Bi3GaSe6 (R3m, No. 160) was studied in r²SCAN+rVV10, where its E_form equals -0.43 eV atom⁻¹.

Within HSE, Cd2OTe (I-42d) is found to have an E_form of -0.70 eV atom⁻¹.

Within r²SCAN+rVV10, Tb4GeTe3 (Cmmm) is found to have an E_form of -1.55 eV atom⁻¹.

TiMn2Ga5 (I4/mmm, No. 139) was studied in r²SCAN, where its E_form equals -0.30 eV atom⁻¹.

GaS (gallium(II) sulfide) (R3m, No. 160) was studied in r²SCAN+D4, where its E_form equals -0.78 eV atom⁻¹. As measured, GaS (P63/mmc) has a formation enthalpy of -209.2 kJ/mol (298 K).

Sb4S3 (R-3m, No. 166) was studied in r²SCAN+D4, where its E_form equals -0.15 eV atom⁻¹.

Within r²SCAN, NpRu6Al5 (C2/m, No. 12) is found to have an E_form of -0.67 eV atom⁻¹.

MgVO2 (R-3m, No. 166) was studied in r²SCAN+U, where its E_form equals -2.59 eV atom⁻¹.

Within r²SCAN, AgAsO2 (Pna21, No. 33) is found to have an E_form of -0.86 eV atom⁻¹.

Pd7B3 (P63mc, No. 186) was studied in r²SCAN, where its E_form equals -0.25 eV atom⁻¹.

GdNiAl2 (Cmcm, No. 63) was studied in r²SCAN, where its E_form equals -0.64 eV atom⁻¹.

NiAs-type MnSb (P63/mmc) was studied in r²SCAN, where its E_form equals -0.23 eV atom⁻¹. When MnSb (P63/mmc) is measured, the formation enthalpy is -27.2 kJ/mol (hexagonal, 298 K).

LiTi3N2 (P63/mmc, No. 194) was studied in r²SCAN, where its E_form equals -1.23 eV atom⁻¹.

WTe2 (R3m) was studied in HSE06+D3, where its E_form equals -0.12 eV atom⁻¹. In experiments on WTe2 (Pmn21), the formation enthalpy is -38 kJ/mol, or -0.131 eV/atom (single crystal, 298.15 K, fluorine combustion calorimetry).

Within r²SCAN, hexagonal lanthanum oxide (P-3m1, No. 164) is found to have an E_form of -3.68 eV atom⁻¹. In the lab, La2O3 (P-3m1) shows a formation enthalpy of -1793.7 kJ/mol (A-type hexagonal).

Within r²SCAN, Cd2ZnSe2S (Imm2, No. 44) is found to have an E_form of -0.80 eV atom⁻¹.

Os7B3 (P63mc, No. 186) was studied in r²SCAN, where its E_form equals 0.10 eV atom⁻¹.

ScMoO4 (Pbcn) was studied in r²SCAN0, where its E_form equals -2.83 eV atom⁻¹.

Within r²SCAN, Ag3AsO4 (silver arsenate) (P-43n, No. 218) is found to have an E_form of -0.75 eV atom⁻¹. Experiment gives Ag3AsO4 (P-43n) a formation enthalpy of -634.6 kJ/mol.

Sr3Ni4Cu2P6 (Immm) was studied in r²SCAN, where its E_form equals -0.78 eV atom⁻¹.

Within r²SCAN, Bi2IrO6 (P42/mnm, No. 136) is found to have an E_form of -1.01 eV atom⁻¹.

clinosafflorite (cobalt diarsenide) was studied in r²SCAN, where its E_form equals -0.28 eV atom⁻¹. Measurements on it find a formation enthalpy of -92.1 kJ/mol, or -0.318 eV/atom.

Within HSE06+D3, Cu2MgSiS4 (I-42m) is found to have an E_form of -0.86 eV atom⁻¹.

Within r²SCANh, BeGeP2 (I-42d, No. 122) is found to have an E_form of -0.35 eV atom⁻¹.